orthorhombic Ir4TiHf3 (Imm2), -1.5% biaxial strain in the (100) plane by mBEEF → volume per atom 15.9 Å3/atom